At the r2SCAN level, ScSbO4 [P2/c] shows a mean Sb-site bond distance (CN = 6) of 1.998 Å.
At the r2SCAN level, MoSbAs [C2/m] shows a mean Sb-site bond distance (CN = 6) of 2.815 Å.
According to r2SCAN, BiAl2SbTe4 [P2/m, #10] has a mean Sb-site bond distance (CN = 6) of 3.203 Å.
At the PBEsol level, BaCuSbSe3 [P21/m] shows a mean Sb-site bond distance (CN = 6) of 2.858 Å.
At the PBEsol level, AuSbO2 [P2_1/m, #11] shows a mean Sb-site bond distance (CN = 6) of 2.371 Å.
At the PBEsol level, GaAl2In3Sb6 [C2/m, #12] shows a mean Sb-site bond distance (CN = 6) of 2.939 Å.
At the rVV10 level, SbSeCl [P2_1/m, #11] shows a mean Sb-site bond distance (CN = 6) of 2.882 Å.